Simulation summary

BiInSe (Pnma) by derived from a search for surface states (r2SCAN+rVV10) (remark: may differ on a face or cut of like energy) => bulk bandgap retention at the surface with a semilocal functional 95 %
Lu3Y (P63/mmc) by DFT (r2SCAN) => lowest antisite pair formation energy 0.01 eV
tetragonal CdAu2SiO4(211) slab (I-4) by DFT (r2SCAN) => E_surf 0.17 J/m²
rhombohedral PaV3O6 (R3) by hybrid DFT (HSE06) => cell volume per atom 11.7 Å^3/atom
NbW4 (C2/m) by DFT (r2SCAN) => incompressibility 289 GPa
AlVO3 (R-3), (100) surface by r2SCAN+U+rVV10 => E_surf 1.77 J/m²
Hf2MoSi2 (P4/mbm) by DFT (r2SCAN) => formation energy from the elements -0.81 eV/atom
Ti2Se (Pnnm) by r2SCAN+rVV10 => incompressibility 142 GPa